Calculated properties

tetragonal AgCuB2Se4 [I-4], temperature: 900, carriers: electrons, doping: 19 / r2SCAN meta-GGA / AMSET n-type PF_best/PF_worst at 900 K and the optimal doping for the best axis 1.1 / zT_max (n-type, 900 K, assumed κ_lat) 1.49 / deformation potential Ξ of the conduction band 3.6 eV / AMSET input high-frequency relative permittivity 8.5 / AMSET input static dielectric constant ε0 10.2 / effective phonon energy for polar optical scattering 32 meV